crystal; system; method; remark; result
densified glassy SiO2; one HF molecule, at the bottleneck of one simulation cell, within a ring of 6 Si and 6 O, centered 1.8 Å from the nearest atom of the unperturbed glass, shortest contact H···O 1.38 Å; rev-vdW-DF2 on r2SCAN+rVV10 geometries; "not checked against measurements; the glass is a bond-switching model"; "ETS − E_gas for permeation (TS: highest point of the easiest path through the glass, gas: free-gas reference state) 1.18 eV; migration barrier from the lowest-energy site to the highest saddle point on the most favorable path through the glass 1.51 eV"
GeS2 in the amorphous state; one Ar atom; rev-vdW-DF2 on r2SCAN+rVV10 geometries; "not checked against measurements; a learned potential made the glass; in some cells the top is approximate, as no saddle converged, or what the saddle joins is unconfirmed, or the barrier is only a lower bound for its path"; "energy barrier for permeation from the gas phase to the highest saddle point on the most favourable path through the glass, median across 5 simulation cells 0.59 eV; overall diffusion barrier along the optimal minimum-energy path (MEP) through the glass, referenced to the lowest-energy site (5-cell median) 0.76 eV"
amorphous SiBCN containing 8 atomic percent hydrogen (modeled as Si28B24N54C8H10); one triplet O2 molecule, at the bottleneck in one glass model, encircled by 7 Si, 4 B and 11 N atoms, centred 1.86 Å from the closest atom of the undistorted host, tightest contact 2.14 Å from guest O to host H; PBE0-D3(BJ) on r2SCAN+rVV10 geometries; "not checked against measurements; the glass is a bond-switching model; the search can miss sites where the gas takes an electron or reacts; for the intact gas, which may also react with the glass"; ETS − E_gas for permeation (TS: highest point of the easiest path through the glass, gas: free-gas reference state) 0.86 eV
BPSG oxide with atomic ratios B/Si = 3/14 and P/Si = 2/14 (simulation cell Si28B6P4O75); one Kr atom, one cell's bottleneck, ring composition 7 Si, 1 B, 3 P, 11 O, center 2.3 Å from the nearest unperturbed host atom, shortest guest–host distance 2.76 Å (Kr–O); r2SCAN+rVV10; "not checked against measurements; the glass is a bond-switching model"; "ETS − E_gas for permeation (TS: highest point of the easiest path through the glass, gas: free-gas reference state) 1.03 eV; migration barrier from the lowest-energy site to the highest saddle point on the most favorable path through the glass 1.28 eV; zero-point energy (ZPE) correction to the energy barrier for permeation 0.02 eV"
methylated silica glass (SiCOH) with equal numbers of methyl groups and Si atoms (simulation cell Si22C22O33H66); one N2 molecule, at one supercell's bottleneck, with a closest N–H contact of 2.44 Å and its centre 1.94 Å from the nearest atom of the empty host; rev-vdW-DF2 on r2SCAN+rVV10 geometries; "not checked against measurements; the glass is a bond-switching model; what the saddle joins is unconfirmed; a lower path may be missing; the top is approximate, as no saddle converged"; "ETS − E_gas for permeation (TS: highest point of the easiest path through the glass, gas: free-gas reference state) 0.27 eV; migration barrier from the lowest-energy site to the highest saddle point on the most favorable path through the glass 0.47 eV"
hydrogenated a-SiC containing 42 atom % H (Si40C44H60 supercell); one Xe atom, at one supercell's bottleneck, with a closest Xe–H contact of 2.36 Å and its centre 1.04 Å from the nearest atom of the empty host; r2SCAN+rVV10; "not checked against measurements; the glass is a bond-switching model; the top is approximate, as no saddle converged"; "ETS − E_gas for permeation (TS: highest point of the easiest path through the glass, gas: free-gas reference state) 4.33 eV; migration barrier from the lowest-energy site to the highest saddle point on the most favorable path through the glass 3.67 eV; zero-point energy (ZPE) correction to the energy barrier for permeation 0.02 eV"
amorphous silicon oxyfluoride (SiOF) whose F atomic fraction is 7% (represented by Si36F8O68); one Xe atom, at the bottleneck of one simulation cell, within a ring of 11 Si and 11 O, centered 2.09 Å from the nearest atom of the unperturbed glass, shortest contact Xe···O 2.99 Å; r2SCAN on r2SCAN+rVV10 geometries; "not checked against measurements; the glass is a bond-switching model"; "ETS − E_gas for permeation (TS: highest point of the easiest path through the glass, gas: free-gas reference state) 1.82 eV; migration barrier from the lowest-energy site to the highest saddle point on the most favorable path through the glass 1.70 eV"
organosilicate glass (SiCOH) with 25% of the bridging O atoms replaced by CH2 (Si32C16O48H32 supercell); one CO molecule, at one cell's bottleneck, in a ring of 12 Si, 3 C and 9 O atoms, centred 1.73 Å from the nearest atom of the undisturbed glass, closest contact C to H 2.29 Å; r2SCAN+rVV10; "not checked against measurements; the glass is a bond-switching model"; "ETS − E_gas for permeation (TS: highest point of the easiest path through the glass, gas: free-gas reference state) 0.13 eV; migration barrier from the lowest-energy site to the highest saddle point on the most favorable path through the glass 0.41 eV; zero-point energy (ZPE) correction to the energy barrier for permeation 0.03 eV"